Computed values

Formula  Symmetry  Theory  Remark  Result
orthorhombic MnYSe3  No. 62  r²SCAN  -  first-neighbor distance r(Mn–Se) 2.52 Å; first-neighbor distance r(Y–Se) 2.97 Å
cubic Ga6MnTb2  No. 225  r²SCAN  -  mean Tb Bader volume 17.6 Å^3; mean Mn Bader volume 13.6 Å^3; mean Ga Bader volume 19.5 Å^3
HfTiMnIn  P4mm  r²SCAN  -  ε2^inter(0.5 eV) 26; ε2^inter(0.75 eV) 42; ε2^inter(1 eV) 38; ε2^inter(1.25 eV) 28; ε2^inter(1.5 eV) 20; ε2^inter(2 eV) 21
rhombohedral Au3Pt2  No. 166  r²SCAN  metallic, and in good metals electrons carry most of the heat  K/G 4.89; longitudinal speed of sound 3.58 km/s; sound velocity vT (shear mode) 1.44 km/s; Debye-averaged speed of sound 1.63 km/s; θD 190 K; minimal lattice thermal conductivity (k_min) 0.55 W/m·K